Co4Pd6Pt4Be (#139)
functional: DFT (PBEsol)
remark: the magnetic order is undecided
net moment: 0.58 μB per atom

Ni2FeSbO6 (#146)
functional: HSE06 hybrid DFT
net moment: 0.50 μB per atom